At the DFT-r2SCAN level, LaIr4B4 [P4_2/n] shows a theoretical density of 13.39 g/cm^3, a formation energy ΔEcp relative to the most competing phases of 10 meV per atom, an energy of cohesion of 6.99 eV/atom and a Fermi-level density of states of 0.25 per eV per atom.

At the r2SCANh level, LaAsTe [Pnma] shows a magnetization M of 0.00 μB/atom.

According to r2SCAN+rVV10, La2Sc2O [P4/mmm] has a ΔHf of -1.31 eV/atom.

At the DFT-r2SCAN level, Sr2Ga3 [Cmcm] shows a cell volume per atom of 27.9 A^3/atom.

According to DFT-r2SCAN, Ti3Rh2In3(20-21) [P-62m] has a surface energy per unit area of 1.56 J m⁻².

At the r2SCAN+rVV10 level, HfZrOs2 [Fm-3m] shows a theoretical density of 15.74 g/cm^3, a formation energy ΔEcp relative to the most competing phases of 3 meV per atom, an energy of cohesion of 8.15 eV/atom and a Fermi-level density of states of 0.14 per eV per atom.

According to DFT-r2SCAN, La2MgCrO6 [P-1] has a ΔHf of -3.21 eV/atom.

According to r2SCAN+U, the (011) surface of Ca2NiWO6 [P21/c] has a surface energy per unit area of 1.28 J m⁻².

According to DFT-r2SCAN, VCr(210) [Pm-3m] has an E_vac − EF of 3.85 eV.

At the the study of doping limits (r2SCAN, against HSE06's band edges) level, Mg2GaPN4 [Pmn2_1] shows an n-type dopability limit below the conduction-band minimum (CBM) of 1.39 eV, a p-type doping limit above the VBM of 1.31 eV and a higher of the two doping limits, each measured into the gap from its band edge of 1.39 eV.

According to DFT-HSE06, NaLaScNbO6 [C2/m] has a ΔHf of -3.16 eV/atom.

According to the study of doping limits (r2SCAN+rVV10, against HSE06's band edges), Li8As2Se [R-3m] has a p-type doping limit above the VBM of -0.12 eV and an n-type dopability limit below the conduction-band minimum (CBM) of -0.069 eV.

According to DFT-r2SCAN, the (131) surface of SrCu4Ag [Cmmm] has a surface energy per unit area of 1.05 J m⁻².

According to DFT-r2SCAN, Rh3Te2(110) [Cmcm] has a surface energy per unit area of 0.67 J m⁻².

According to r2SCAN+rVV10, HgIn2Se3 [P3m1] has a magnetization M of 0.00 μB/atom.

According to DFT-HSE06, β-GeTe has a computed band gap of 0.48 eV. In experiments on GeTe (amorphous), the optical gap is 0.7 eV (amorphous).